Simulation summary

| formula | system | functional | remark | initial-state In 1s core-level binding energy shift relative to the In average in the defect-free film [eV] | change in the atom's initial-state In 1s binding energy on introducing the defect [eV] |
|---|---|---|---|---|---|
| amorphous-phase InGaZnO₄ | In atom (bonded to 4 O and 1 H; to 5 O without the defect; 1.97 Å from the defect) at an O vacancy holding one H (charge -1; as H on metal; the missing O was bonded to 1 In and 2 Zn; nearest metals Zn at 1.9 Å, In at 2.2 Å, Zn at 2.4 Å, Ga at 3.0 Å and Zn at 3.5 Å) | r²SCAN | not checked against measurements; a learned potential made the glass; metals trap two of the electrons, and in HSE06 such forms are almost never as stable as charge +1; without the cell's charged background, about 0.2 eV higher per unit of positive charge; with the core hole its sign may differ | 0.58 | 0.47 |